Computed values

intermetallic Hf$_2$Ga$_3$ in Fdd2 | DFT-r2SCAN | density: 10.85 g/cm³ | energy above competing phases: -18 meV/atom | cohesive energy: 4.84 eV/atom | states at Fermi level: 0.42 per eV per atom
PtSO4 in C2/c | DFT-r2SCAN | density: 5.64 g/cm³ | energy above competing phases: 25 meV/atom | cohesive energy: 4.29 eV/atom